Computed values

- Lu7ZrNiCuGe6 (P-1), (010) surface: RPBE (remark: on (010), next to Cu and Lu, at a higher saddle than the lowest, with the bond at 2.06 Å) transition-state energy for splitting N2 in RPBE -0.05 eV
- (010)-oriented Os2SiTh surface (Cmcm): RPBE (remark: on the Th side of (010), next to Th, at a higher saddle than the lowest, with the bond at 1.19 Å) transition-state energy for splitting N2 in RPBE 0.05 eV